Computed values

The band of the C-C stretch of CH3 bonded to C (mixed with the C-C stretch of CH2 bonded to C and Si; one mode per cell) at the reacting site after the step O-H* + Si(nPr)Cl3 → O-Si(nPr)Cl2* + HCl on α-cristobalite SiO2(101) with 4.9 single silanols per nm² (1.6 nm² cell) was studied in rev-vdW-DF2 (remark: the product may have lower forms), where its average bond length for the stretching mode equals 1.528 angstrom.

Within PBEsol, the band of the S-C stretch of CH2 bonded to C and S (one mode per cell) at the reacting site after the step OH* + EtSH → SEt* + H2O on hydroxylated m-HfO$_2$(-111) (2.3 terminal OH and 2.3 μ-OH per nm²) (1.3 nm² cell) (remark: the product may have lower forms) is found to have an average bond length for the stretching mode of 1.826 angstrom.

The band of the Si-O stretch of OH bonded to Si (one mode per cell) on fully OH-passivated Si(111) (one group on each first-layer atom) (1.2 nm² cell) was studied in PBEsol (remark: an idealized termination), where its average bond length for the stretching mode equals 1.680 angstrom.

The band of the Al-O stretch of OH bonded to Al (one mode per cell) at the reacting site before the step O-H* + SiMe3(NMe2) → O-SiMe3* + HNMe2 on hydroxyl-covered α-Al$_2$O$_3$(1-102) with terminal OH at 4.1/nm² and bridge-bonded OH at 4.1/nm² (1.2 nm² cell) was studied in PBEsol, where its average bond length for the stretching mode equals 1.810 angstrom.

The band of the symmetric C-H stretch of CH3 bonded to two Zn (one mode per cell) at the reacting site after the step AlMe2* → AlMe* + Me* (earlier: AlMe3 monomer dissociates at its bond to Me) on clean amorphous InGaZnO$_4$ surface (1.2 nm² cell) was studied in PBEsol (remark: one small patch, and a learned potential made the glass; the product may have lower forms), where its average bond length for the stretching mode equals 1.109 angstrom.

The band of the antisymmetric C-H stretch of CH3 bonded to C (mixed with the antisymmetric C-H stretch of CH2 bonded to C and Zn; the 2nd highest in wavenumber of 3 such; one mode per cell) at the reacting site after the step ZnEt2 → ZnEt* + Et* on clean (110) surface of molybdenum (1.1 nm² cell) was studied in PBEsol (remark: the product may have lower forms), where its average bond length for the stretching mode equals 1.104 angstrom.

Within rev-vdW-DF2, the band of the symmetric Ru-O stretch of O bonded to three Ru (one mode per cell) at the reacting site after the step OMe* → O* + CH3* (earlier: OMe is adsorbed alone) on clean (0001) surface of ruthenium (1.0 nm² cell) (remark: the product may have lower forms) is found to have an average bond length for the stretching mode of 2.000 angstrom.